First-principles data

Q: What does r²SCAN molecular dynamics give for the recoil ejection of SiHCl from the surface of initially bare Si(100), with buckled dimers (p(2×2)), then modified (added HCl: 5.1 per nm²) (kick along the outward normal to the group SiHCl as a whole, which has 2 Si-Si bonds to the surface and whose Si lies 1.93 Å below the highest atom, 1.18 nm² cell at 0 K, one trajectory after a recoil of 6.046 eV)?
A: The rise of the SiHCl (at 13.68 fs) is 0.560 Å, the rise of the SiHCl (at 26.87 fs) is 1.03 Å, the rise of the SiHCl (at 44.47 fs) is 1.52 Å, the rise of the SiHCl (at 75.27 fs) is 2.01 Å, the rise of the SiHCl (at 138.68 fs) is 2.5 Å and the rise of the SiHCl (at 217.17 fs) is 3 Å.